Crystal  Space group  Theory  Result
CaCuP2  Fmm2  DFT (r2SCAN)  nearest neighbours (P–P) 2.19 Å; nearest neighbours (Cu–P) 2.34 Å; nearest neighbours (Ca–P) 2.93 Å
Ti5Ga2Ge  I4/mcm  DFT (r2SCAN)  nearest neighbours (Ga–Ga) 2.52 Å; nearest neighbours (Ti–Ga) 2.62 Å; nearest neighbours (Ti–Ge) 2.75 Å
HfCuZn  P-62m  DFT (r2SCAN)  nearest neighbours (Cu–Zn) 2.48 Å; nearest neighbours (Hf–Cu) 2.71 Å
La2RhAu2  C2/m  DFT (r2SCAN)  formation energy -0.9 eV per atom
LaPuCl6  P-6  r2SCAN+rVV10 shifted to the HSE06 gap  refractive index at long wavelengths 1.85; electronic permittivity 3.43; refractive index at 589 nm 1.88; birefringence at long wavelengths 0.045; birefringence at 589 nm 0.053; Abbe number 41
YMg2Al2  I4/mmm  DFT (r2SCAN)  interband ε2 (3 eV) 17; interband ε2 (5 eV) 4.1
La4As3Se  P2/c  r2SCAN+rVV10  resistivity times mean free path along worst axis 32.2 ×10⁻¹⁶ Ω m²
CoNi2IrAl4  R-3m  DFT (r2SCAN)  reflectance (450 nm) 40 %; reflectance (550 nm) 44 %; reflectance (633 nm) 52 %; reflectance (650 nm) 53 %
C12H16N2O4  P-1  r2SCAN+rVV10  electron density of states mass 9.0 m_e; effective density of conduction states at 300 K 6.8e+20 per cm³; distance to the next conduction band 0.16 eV; hole mass 6.2 m_e; hole density of states mass 6.4 m_e; effective density of valence states at 300 K 4.1e+20 per cm³
La2EuSi2  P4/mbm  DFT (r2SCAN)  unscreened plasma energy of free electrons 1.79 eV; lowest plasmon 12.72 eV; sunlight absorbed by an opaque piece 51 %; daylight through a 10 nm film 29 %; width of hyperbolic range 0.00 eV; mean interband ε2 from 800 to 2500 nm 23
Na4ZnO3  Cc  r2SCAN + SOC  valence spin splitting 0.00 meV; conduction spin splitting 0.00 meV
Nb9O21(AsO4)  C2  DFT (r2SCAN)  formation energy -2.7 eV per atom